Simulation summary

Q: What does r2SCAN give for diffusion of the Ni self-interstitial along the Σ7 (321)[-111] symmetric tilt grain boundary in CsCl-type NiAl (remark: not checked against measurements)?
A: The segregation energy relative to the same defect in bulk NiAl (negative = favourable) is -3.33 eV.